According to PBEsol ΔSCF on r²SCAN+rVV10 geometries, a surface Ta atom (bonded to 5 N, and to N of the adsorbate; 0.5 Å below the adsorbate-free surface's top heavy atom; one of 3 alike) beside intact adsorbed Hf(NEtMe)4 on distorted, bare (100) slab of cubic TaN (coverage 0.65 per nm²) (remark: its lab check passed, but had no case like this; the thin slab distorts; the surface is metastable, as it has a lower form; the slab is probably too thin, so it may be 0.4 eV off; its calibration, in a metal, may not carry over) has a Ta 4f7/2 BE (vs. EF, one-point calibration to experiment) of 23.78 eV.